First-principles data

Q: What does r2SCAN meta-GGA give for YPd₂Al (space group P6₃/mmc)?
A: The ε_2 at 0.5 eV excluding the intraband (Drude) term is 102, the ε_2 at 0.75 eV excluding the intraband (Drude) term is 38, the ε_2 at 1 eV excluding the intraband (Drude) term is 20, the ε_2 at 1.25 eV excluding the intraband (Drude) term is 13, the ε_2 at 1.5 eV excluding the intraband (Drude) term is 12 and the ε_2 at 2 eV excluding the intraband (Drude) term is 7.3.